First-principles data

* α-cristobalite SiO2(101) with 4.9 single silanols per nm², etch step (*NH)2(*O)SiF + HF(g) + NH3(g) → (*NH)(*O)SiF2···*NH2 + NH3(g) (HF adding across the Si-N back bond, with NH3 as the proton's relay; NH in place of two of the site's O neighbours), 1.63 nm² cell: ωB97M-V//r2SCAN+rVV10 (remark: not checked against measurements; a proton is already shared or passed in the adsorbed state) co-adsorption energy of both molecules before reaction (negative if bound) -1.30 eV